Task: estimate the self-consistent HSE06 on r2SCAN+rVV10 geometries result for a shorted capacitor of wurtzite GaN (0001) between Rh(111) electrodes (8 cation planes thick, fcc Rh strained to fit the film, abrupt single-domain model) (remark: the same calculation in HSE06 missed its lab check; in GaN, electron barriers came out too high and hole barriers too low; a hybrid is unreliable in the metal).
Answer: EC − EF at the interface that the polarisation points away from 1.97 eV, EC − EF at the interface that the polarisation points towards 2.03 eV, Schottky barrier for holes ΦBp (P away from the contact) 1.28 eV and φBp at the interface where P points from the film into the electrode 1.22 eV

Task: estimate the DFT-r2SCAN result for N on O's site in amorphous In-Zn oxide (In:Zn = 1:5) (at an O site originally bonded to Zn at 2.08 Å, Zn at 2.08 Å, In at 2.20 Å, In at 2.31 Å) (remark: a learned potential made the glass; not checked against measurements, and a related check on crystals missed; the RPA puts such levels lower in energy; one site in one model; includes a lasting rearrangement of the glass).
Answer: (+/-) defect level below the bottom of the conduction band 0.43 eV

Task: estimate the PBEsol ΔSCF on r2SCAN+rVV10 geometries result for a C atom (in C8H21N2Si; bonded to 3 H and C; one of 6 alike) of reacted SiH2(NHtBu)2 (split into C8H21N2Si (on Mo) and H (on Mo)) on clean Mo(110) surface (adsorption density 0.65 nm⁻²) (remark: not checked against measurements; other products may be lower).
Answer: core-level C 1s binding-energy shift (relative to C bonded to 3 H and C in gaseous SiH2(NHtBu)2, after adding the adsorbate-free surface's work function) -0.85 eV

Q: What does DFT-r2SCAN give for an O atom (bonded to 2 Ga and 2 Zn; 2.75 Å from the defect) at an O vacancy (charge +2; the missing O was bonded to 1 In and 2 Ga; nearest metals Ga at 2.2 Å, In at 2.2 Å, Ga at 2.8 Å, Zn at 3.0 Å and In at 3.1 Å) in amorphous phase of In-Ga-Zn-O with 2:3:1 cation stoichiometry (remark: such values missed their lab check; a learned potential made the glass)?
A: The nuclear quadrupole coupling constant C_Q of ¹⁷O is -2.47 MHz and the quadrupolar asymmetry parameter ηQ is 0.50.